crystal  case  functional  remark  segregation energy from its most stable site in bulk W (negative if bound) [eV]
interstitial C at the asymmetric 35.4° grain boundary (1 -4 1)/(-11 -4 5) (Σ27) in bcc W  site ranked 2 of 77 from the most stable by a learned potential, 0.78 solute atoms per nm²  DFT (r2SCAN)  not checked against measurements  -2.45